With DFT (PBEsol), we obtain for P21/c-phase ZrO2 with 6.25% of the cation sites taken by Al and 3.12% of the anion sites taken by H (relaxed lattice parameters and positions (zero stress), one Zr30Al2O62H2 SQS, no configurational averaging) an average clamped static dielectric constant of 19.9, a lowest principal clamped static permittivity ε^S of 16.6, a median principal value of the static relative permittivity tensor, constant strain of 20.5 and an ε_max^S (static, largest principal value) of 22.7.